DFT results

Formula & Space group & Method & Result \\
\hline
monoclinic Lu5HfN6 & C2/m & r2SCAN & ρ_calc 12.15 g/cm³; average nearest-neighbor distance 2.304 Å; cell length a 5.753 Å; lattice parameter b 9.961 Å; c lattice constant 5.752 Å; conventional unit cell angle β 109.5 ° \\
rhombohedral AlFeO3 & R-3c & r2SCAN & maximum local spin moment 4.196 μ_B; optical transition energy (median) 5.922 eV \\